DFT results

1. the transition state of the gas-phase silylation ScBr3 + Si2Cl6 → Sc(SiCl3)Br2 + SiBrCl3, singlet path: ωB97X-D3(BJ) Sc-Si Mayer bond order (extra bond between the reactants) 0.13, overall charge on the first reactant's atoms by Hirshfeld (stockholder) partitioning -0.15 e